Compound  Symmetry  System  Theory  Remark  Result
hexagonal intermetallic MnFe3  P63/mmc  (0001) facet, MnFe3-terminated, with MnFe3 beneath  DFT (r2SCAN)  -  moment within spheres of topmost atoms (Mn) 4.15 μB; moment within spheres of topmost atoms (Fe) 2.70 μB
Eu3Al2P4  C2/c  (110) surface, ending in Eu over P  DFT (r2SCAN)  -  moment within spheres of topmost atoms (Eu) 6.87 μB
V3Cr3Ga2  R32  (10-11) surface, ending in half a plane of Cr over VCrGa  DFT (r2SCAN)  -  moment within spheres of topmost atoms (Cr) 3.43 μB; moment within spheres of topmost atoms (V) 1.81 μB
orthorhombic intermetallic GdAl  Cmcm  (110) facet, terminated by a half-occupied layer of Gd, with a half-occupied layer of Gd and Al beneath  DFT (r2SCAN)  -  moment within spheres of topmost atoms (Gd) 7.55 μB
K3Cu2F7  I4/mmm  (101) surface, ending in half a plane of F over CuF, F and K  DFT (r2SCAN)  -  moment within spheres of topmost atoms (Cu) 0.70 μB
antiperovskite Mn3PtN  Pm-3m  (110) surface, ending in half a plane of Mn over MnPtN  DFT (r2SCAN)  -  moment within spheres of topmost atoms (Mn) 3.83 μB
D019 WCo3  P63/mmc  (0001) surface, ending in WCo3 over WCo3  DFT (r2SCAN)  -  moment within spheres of topmost atoms (Co) 1.42 μB
tetragonal vanadium gallium carbide V6Ga2C  I4/mmm  (101) facet, V-terminated, with V2Ga beneath  DFT (r2SCAN)  -  moment within spheres of topmost atoms (V) 0.00 μB
rhombohedral SrNi(SeO4)2  R-3  (10-14) facet, O-terminated, with O and O beneath  r²SCAN+U  -  moment within spheres of topmost atoms (Ni) 1.70 μB
hexagonal yttrium manganese germanide YMn6Ge6  P6/mmm  (10-11) facet, terminated by 2 Ge, with 3 Mn beneath  DFT (r2SCAN)  -  moment within spheres of topmost atoms (Mn) 3.66 μB
low-temperature phase MnBi  P63/mmc  (0001) surface, ending in half a plane of Bi over Mn  DFT (r2SCAN)  -  moment within spheres of topmost atoms (Mn) 4.22 μB
orthorhombic yttrium tungsten oxide YWO4  Cmmm  (010) facet, O-terminated, with YWO2 beneath  r²SCAN+U  -  moment within spheres of topmost atoms (W) 0.45 μB
rhombohedral chromium titanium sulfide CrTi3S6  R-3  (11-26) facet, terminated by 3 S, with CrTi3 beneath  DFT (r2SCAN)  -  moment within spheres of topmost atoms (Cr) 3.46 μB
GdAu  Cmcm  (001) surface, ending in GdAu over GdAu  DFT (r2SCAN)  -  moment within spheres of topmost atoms (Gd) 7.22 μB
tetragonal intermetallic NiPd5  P4/mmm  (100) facet, terminated by a half-occupied layer of Pd, with NiPd2 beneath  DFT (r2SCAN)  -  moment within spheres of topmost atoms (Pd) 0.35 μB; moment within spheres of topmost atoms (Ni) 1.17 μB
Bi4MnS7  C2/m  (31-1) surface, ending in S over Bi  DFT (r2SCAN)  -  moment within spheres of topmost atoms (Mn) 4.23 μB
orthorhombic tantalum cobalt phosphide TaCoP  Pnma  (001) facet, Ta-terminated, with P beneath  DFT (r2SCAN)  -  moment within spheres of topmost atoms (Co) 0.91 μB
GdB2  P6/mmm  (10-11) surface, ending in B over Gd  DFT (r2SCAN)  -  moment within spheres of topmost atoms (Gd) 7.06 μB
cubic calcium manganese fluoride CaMnF6  Fm-3m  (100) facet, F-terminated, with CaMnF4 beneath  r²SCAN+U  -  moment within spheres of topmost atoms (Mn) 2.42 μB
Zr5Al3  I4/mcm  (100) surface, ending in Zr over Al  DFT (r2SCAN)  -  moment within spheres of topmost atoms (Zr) 0.10 μB
cubic zirconium vanadium fluoride ZrVF6  Fm-3m  (100) facet, terminated by a half-occupied layer of F, with ZrVF4, 2 F and ZrVF4 beneath  r²SCAN+U  -  moment within spheres of topmost atoms (V) 2.22 μB
KGdPdO3  C2/m  (001) surface, ending in K over O  DFT (r2SCAN)  -  moment within spheres of topmost atoms (Gd) 6.85 μB
Gd3YO6  R-3  (21-34) surface, ending in GdO2 over Gd  DFT (r2SCAN)  -  moment within spheres of topmost atoms (Gd) 6.77 μB
DyCrO4 zircon  -  (110) facet, terminated by 2 O, with DyCr beneath  DFT (r2SCAN)  4f moments left out  moment within spheres of topmost atoms (Cr) 0.40 μB